DFT results

Crystal  Symmetry  Functional  Result
Cs2LiAlH6  P-3m1  r2SCAN + SOC  magnitude of the valence-band spin splitting 0.00 meV; linear-in-k valence-band spin-splitting parameter 0.00 eV Å; CB spin splitting 0.00 meV; spin-splitting parameter α of the conduction band 0.00 eV Å
LiBaB3S6  Cc  r2SCAN + SOC  magnitude of the valence-band spin splitting 12 meV; CB spin splitting 2 meV
La17Al4Si9N33  F-43m  r2SCAN + SOC  magnitude of the valence-band spin splitting 0.00 meV; CB spin splitting 0.00 meV
ordered HgI0.5Br0.5  I4mm  r2SCAN + SOC  magnitude of the valence-band spin splitting 120 meV; CB spin splitting 2 meV
Ba4In2Se2S5  P4/mbm  r2SCAN + SOC  magnitude of the valence-band spin splitting 0.00 meV; linear-in-k valence-band spin-splitting parameter 0.00 eV Å; CB spin splitting 0.00 meV; spin-splitting parameter α of the conduction band 0.00 eV Å
RbGe3As3  Pnma  r2SCAN + SOC  magnitude of the valence-band spin splitting 0.00 meV; linear-in-k valence-band spin-splitting parameter 0.00 eV Å; CB spin splitting 0.00 meV; spin-splitting parameter α of the conduction band 0.00 eV Å
Tl3MgHg2F9  P-3m1  r2SCAN + SOC  magnitude of the valence-band spin splitting 0.00 meV; linear-in-k valence-band spin-splitting parameter 0.00 eV Å; CB spin splitting 0.00 meV; spin-splitting parameter α of the conduction band 0.00 eV Å
ScGaI4  C2/m  r2SCAN + SOC  magnitude of the valence-band spin splitting 0.00 meV; linear-in-k valence-band spin-splitting parameter 0.00 eV Å; CB spin splitting 0.00 meV; spin-splitting parameter α of the conduction band 0.00 eV Å
berndtite (SnS2)  P-3m1  r2SCAN + SOC  magnitude of the valence-band spin splitting 0.00 meV; linear-in-k valence-band spin-splitting parameter 0.00 eV Å; CB spin splitting 0.00 meV; spin-splitting parameter α of the conduction band 0.00 eV Å
Sc2Mo3O12  Pbcn  r2SCAN + SOC  magnitude of the valence-band spin splitting 0.00 meV; linear-in-k valence-band spin-splitting parameter 0.00 eV Å; CB spin splitting 0.00 meV; spin-splitting parameter α of the conduction band 0.00 eV Å
Hg3ZrS2Cl6  P-3m1  r2SCAN + SOC  magnitude of the valence-band spin splitting 0.00 meV; linear-in-k valence-band spin-splitting parameter 0.00 eV Å; CB spin splitting 0.00 meV; spin-splitting parameter α of the conduction band 0.00 eV Å
C15H13FN2O3  P-1  r2SCAN + SOC  magnitude of the valence-band spin splitting 0.00 meV; linear-in-k valence-band spin-splitting parameter 0.00 eV Å; CB spin splitting 0.00 meV; spin-splitting parameter α of the conduction band 0.00 eV Å
K2LiCaBr5  Cmc2_1  r2SCAN + SOC  magnitude of the valence-band spin splitting 0.00 meV; CB spin splitting 0.00 meV
Rb3H2I  P-3m1  r2SCAN + SOC  magnitude of the valence-band spin splitting 0.00 meV; linear-in-k valence-band spin-splitting parameter 0.00 eV Å; CB spin splitting 0.00 meV; spin-splitting parameter α of the conduction band 0.00 eV Å
CsAgGa2Cl8  P-3  r2SCAN + SOC  magnitude of the valence-band spin splitting 0.00 meV; linear-in-k valence-band spin-splitting parameter 0.00 eV Å; CB spin splitting 0.00 meV; spin-splitting parameter α of the conduction band 0.00 eV Å
In(SeH)Se  Cc  r2SCAN + SOC  magnitude of the valence-band spin splitting 5 meV; linear-in-k valence-band spin-splitting parameter 0.16 eV Å; CB spin splitting 6 meV; spin-splitting parameter α of the conduction band 0.32 eV Å
Rb3SrMg2F9  P-3m1  r2SCAN + SOC  magnitude of the valence-band spin splitting 0.00 meV; linear-in-k valence-band spin-splitting parameter 0.00 eV Å; CB spin splitting 0.00 meV; spin-splitting parameter α of the conduction band 0.00 eV Å
BaMg2ZnSe4  Cmcm  r2SCAN + SOC  magnitude of the valence-band spin splitting 0.00 meV; linear-in-k valence-band spin-splitting parameter 0.00 eV Å; CB spin splitting 0.00 meV; spin-splitting parameter α of the conduction band 0.00 eV Å
RbTlSiS3  C2/m  r2SCAN + SOC  magnitude of the valence-band spin splitting 0.00 meV; linear-in-k valence-band spin-splitting parameter 0.00 eV Å; CB spin splitting 0.00 meV; spin-splitting parameter α of the conduction band 0.00 eV Å
RbY2AgS4  Cmcm  r2SCAN + SOC  magnitude of the valence-band spin splitting 0.00 meV; linear-in-k valence-band spin-splitting parameter 0.00 eV Å; CB spin splitting 0.00 meV; spin-splitting parameter α of the conduction band 0.00 eV Å
Sr3TiO5  I4/mcm  r2SCAN + SOC  magnitude of the valence-band spin splitting 0.00 meV; linear-in-k valence-band spin-splitting parameter 0.00 eV Å; CB spin splitting 0.00 meV; spin-splitting parameter α of the conduction band 0.00 eV Å
ordered SnSe0.5S0.5  P2_1/m  r2SCAN + SOC  magnitude of the valence-band spin splitting 0.00 meV; linear-in-k valence-band spin-splitting parameter 0.00 eV Å; CB spin splitting 0.00 meV; spin-splitting parameter α of the conduction band 0.00 eV Å
C18H24Cl2N4O2  P-1  r2SCAN + SOC  magnitude of the valence-band spin splitting 0.00 meV; linear-in-k valence-band spin-splitting parameter 0.00 eV Å; CB spin splitting 0.00 meV; spin-splitting parameter α of the conduction band 0.00 eV Å
C16H13ClOS  Cc  r2SCAN + SOC  magnitude of the valence-band spin splitting 0.00 meV; CB spin splitting 0.00 meV